At the r²SCAN level, an Ag atom occupying a Ru lattice site in CuNiRu (P3m1) (1 out of 9) shows a lattice constant a of 2.602 Å, a lattice constant c of 6.223 Å, a mean distance from the doped site to its 12 nearest neighbours of 2.635 Å and a change in volume per atom of 0.972 %.
According to r²SCAN, RhPt12In3 (P4/mmm) has a lattice constant a of 3.999 Å and a lattice constant c of 15.93 Å.
At the r²SCAN level, Ta4Hf3C7 (R-3m) shows a lattice constant a of 3.210 Å and a lattice constant c of 54.88 Å.
According to r²SCAN, a Ga atom occupying a Ta lattice site in potassium tantalate (Pm-3m) (1 out of 8) has a lattice constant a of 3.989 Å, a mean distance from the doped site to its 6 nearest neighbours of 2.020 Å and a change in volume per atom of -0.127 %.
According to r²SCAN, Pd2Au7CuSn6 (Pm) has a lattice constant a of 8.069 Å, a lattice constant b of 4.272 Å, a lattice constant c of 9.472 Å and a β of the conventional cell of 101.8 °.
According to r²SCAN, Cu4Ni (I4/mmm) has a lattice constant a of 2.515 Å and a lattice constant c of 17.70 Å.
At the r²SCAN level, La substituting for Ca (site 1 of 3) in Ca5P8 (C2/m) (1 in 10) shows a lattice constant a of 6.911 Å, a lattice constant b of 11.96 Å, a lattice constant c of 7.472 Å, a mean distance from the doped site to its 8 nearest neighbours of 3.070 Å and a change in volume per atom of 0.604 %.
At the r²SCAN level, Cl substituting for Se in Zr2Se (P63/mmc) (1 in 8) shows a lattice constant a of 3.489 Å, a lattice constant c of 12.40 Å, a mean distance from the doped site to its 6 nearest neighbours of 2.790 Å and a change in volume per atom of -0.720 %.